{"formula": "glassy SiLaHfOx (Si:La:Hf = 53:30:17)", "xc": "r2SCAN+rVV10", "remark": "a learned potential made the glass", "specific heat capacity in the harmonic approximation at 100 K [J g⁻¹ K⁻¹]": 0.179, "specific heat capacity in the harmonic approximation at 150 K [J g⁻¹ K⁻¹]": 0.262, "specific heat capacity in the harmonic approximation at 200 K [J g⁻¹ K⁻¹]": 0.326, "specific heat capacity in the harmonic approximation at 250 K [J g⁻¹ K⁻¹]": 0.377, "specific heat capacity in the harmonic approximation at room temperature [J g⁻¹ K⁻¹]": 0.418, "specific heat capacity in the harmonic approximation at 400 K [J g⁻¹ K⁻¹]": 0.477}